Calculated properties

compound, symmetry, system, theory, result
IrIn8O8, "I4/mmm, #139", "Pb-for-In substitution (PbIn) (site 2 of 2), 1/16 substitution", GGA-PBEsol, "near-Fermi-level density of states (DOS, window half-width ≈ 0.4 eV) 0.270 states/eV per atom; total spin magnetic moment of the cell 0.000 μ_B; maximum local spin moment 0.000 μ_B"
ScNi4Cu, "F-43m, #216", "neutral Cu antisite on the Sc site (CuSc), supercell of 24 atoms", LDA, "near-Fermi-level density of states (DOS, window half-width ≈ 0.4 eV) 0.986 states/eV per atom"
W2Cr2CN3, P-6m2, "Mo substituting for W, 25% Mo", r²SCAN, "near-Fermi-level density of states (DOS, window half-width ≈ 0.4 eV) 0.560 states/eV per atom"
Zr3TiRh4, "P4/mmm, #123", "Hf-for-Zr substitution (HfZr) (12-fold site), 1/12 substitution", r2SCAN+SOC, "near-Fermi-level density of states (DOS, window half-width ≈ 0.4 eV) 0.945 states/eV per atom"